When In4Al4P6SbAs (space group Cm) is calculated with PBEsol, the volume is 24 Å³ per atom. We ran HSE06 on Cd7STe6 (space group R3m) and found that its lattice constant a is 4.574 Å and its lattice constant c is 78.47 Å.